Ni2Pd13(010) slab (P-1, No. 2), 12.6 Å film by HSE06 (remark: doubtful: it includes the strain energy of another functional's geometry) → surface energy γ 1.51 J m-2
AlCuV(001) slab (P4/nmm, No. 129), 8.4 Å film by r2SCAN → surface energy γ 1.84 J m-2